DFT-PBEsol predicts that a neutral V$_{\mathrm{Ti}}$ center in Zr$_{4}$TiNbN$_{6}$ (space group P3m1, #156) (48-atom supercell) has a near-Fermi-level density of states (DOS, window half-width ≈ 0.4 eV) of 0.329 states/eV per atom.

DFT-PBEsol gives ordered MnSi$_{0.5}$Ge$_{0.5}$ (space group P2$_{1}$, #4) a near-Fermi-level density of states (DOS, window half-width ≈ 0.4 eV) of 0.805 states/eV per atom, a degree of spin polarisation around E$_{F}$ of -19.16 %, a max. atomic spin moment m$_{s}$ of 1.092 μ_B and a ΔE$_{mix}$ vs. P213 MnSi and P213 MnGe of 20.95 meV atom⁻¹.

DFT-r2SCAN gives CoNi$_{4}$ (space group R$\bar{3}$m, #166) a near-Fermi-level density of states (DOS, window half-width ≈ 0.4 eV) of 1.091 states/eV per atom, a degree of spin polarisation around E$_{F}$ of -74.68 % and a max. atomic spin moment m$_{s}$ of 1.893 μ_B.

DFT-HSE06 gives a neutral V$_{\mathrm{Zn}}$ center (next to 4 Zn and 4 Zr) in ZrAuZn$_{2}$ (space group F$\bar{4}$3m, #216) (32-atom supercell) a near-Fermi-level density of states (DOS, window half-width ≈ 0.4 eV) of 0.247 states/eV per atom.

DFT-HSE06 predicts that a Li$_{\mathrm{Mg}}$ center in MgYSn$_{2}$ (space group P4/mmm, #123) (1 out of 8) has a near-Fermi-level density of states (DOS, window half-width ≈ 0.4 eV) of 0.422 states/eV per atom.

r2SCAN+D3(BJ)-ATM predicts that a neutral V$_{\mathrm{Ca}}$ center (site 3 of 3) in Ca$_{5}$Mg (space group P4/mmm, #123) (24-atom supercell) has a near-Fermi-level density of states (DOS, window half-width ≈ 0.4 eV) of 1.033 states/eV per atom.

GAM predicts that a Ba$_{\mathrm{Sr}}$ center (site 2 of 2) in Sr$_{3}$ScFe$_{2}$O$_{9}$ (space group P$\bar{3}$m1, #164) (1 out of 9) has a near-Fermi-level density of states (DOS, window half-width ≈ 0.4 eV) of 0.280 states/eV per atom, a degree of spin polarisation around E$_{F}$ of 17.21 %, a total spin moment per cell of 21.14 μ_B and a max. atomic spin moment m$_{s}$ of 3.079 μ_B.

WC predicts that Ta$_{2}$WAlC$_{2}$ (space group P3m1, #156) has a near-Fermi-level density of states (DOS, window half-width ≈ 0.4 eV) of 0.407 states/eV per atom.

SG4 gives a neutral V$_{\mathrm{Al}}$ center (4-fold site) in NiZn$_{2}$Al$_{6}$ (space group P31m, #157) (27-atom supercell) a near-Fermi-level density of states (DOS, window half-width ≈ 0.4 eV) of 0.375 states/eV per atom.

r2SCAN+SOC gives Cd substituting for Ga (5-fold site) in Ca2AgCu4Ga3 (space group C222) (1 in 9) a near-Fermi-level density of states (DOS, window half-width ≈ 0.4 eV) of 0.415 states/eV per atom.

DFT-HSE06 gives a neutral In-on-Rh antisite in Y3Rh2AuIn3 (space group P31m) (27-atom cell) a near-Fermi-level density of states (DOS, window half-width ≈ 0.4 eV) of 0.483 states/eV per atom.

HISS predicts that Te substituting for S (site 2 of 2) in HfZr3S6 (space group C2/m) (1 in 18) (remark: doubtful: the cells may differ in a second way, such as a distortion that only some of them made, so their differences needn't come from the stated change) has a near-Fermi-level density of states (DOS, window half-width ≈ 0.4 eV) of 0.253 states/eV per atom.